Calculations on a neutral N vacancy defect (Vac_{N}) (site 1 of 8) in ordered Ga₀.₁₂₅Al₀.₈₇₅N (No. 6) (32-atom supercell, referenced to the pure elements) with GGA-PBE (remark: doubtful: it includes the strain energy of another functional's geometry) yield an E_f of 5.69 eV.
Calculations on the (100) surface of PdNiSn2 (Pmn21) (5.8 Å film) with GGA-PBEsol yield a surface formation energy of 1.28 J m-2.
With GGA-PBEsol, we obtain for a (001) film of AuNiSn (about 12 Å thick, with Pb for the outermost Sn) an average nearest-neighbour interatomic distance of 2.665 angstrom, a thickness d from the bottommost to the topmost atom of 10.65 angstrom and a distance from a substituted site to the nearest host atom in the film of 2.915 angstrom.
Calculations on the (100) surface of BaScO2I (Cmcm) (12.1 Å film) with HSEsol yield a calculated E_g of 2.87 eV.
With LDA, we obtain for ordered Sn₀.₅Ge₀.₅ (No. 166) an atomic volume of 27.9 Å^3/atom.
With revPBE, we obtain for a neutral Sn vacancy defect (Vac_{Sn}) in zirconium tin telluride (ZrSnTe) (No. 129) (cell size N_atoms = 24) (remark: doubtful) a N(E) within ~0.4 eV of E_F of 0.360 states/eV per atom.
With r²SCAN, we obtain for a neutral native Ga interstitial (Gaᵢ) in ordered GaSe₀.₂₅S₀.₇₅ (No. 6) (cell size N_atoms = 32) a net spin magnetization integrated over the cell of 1 μB and a largest local magnetic moment (spin contribution) of 0.161 μB.
With RPBE, we obtain for Si substituting for Ga in GaAl2N3 (P3m1) (1 in 4) (remark: doubtful: it includes the strain energy of another functional's geometry) a substitutional energy of 0.37 eV.